Simulation summary

According to r2SCAN, PdAuF6 (space group P-1) has an electron mass within layers of 2.5 m_e, an electron density of states mass of 6.3 m_e, an effective density of conduction states at 300 K of 4e+20 per cm³, a distance to the next conduction band of its spin of 0.85 eV, a hole mass of 1.9 m_e and a hole mass within layers of 1.2 m_e.